Task: estimate the r2SCAN+rVV10 result for the reaction N-H* + V(NMe2)4 → N-V(NMe2)3* + HNMe2 (first ligand exchange) on β-Si$_3$N$_4$(0001) with 6.0 surface NH$_2$ and 6.0 surface NH species per square nanometre (in-plane supercell area 1.50 nm²).
Answer: V-N bond length of the newly formed bond in the product 1.91 Å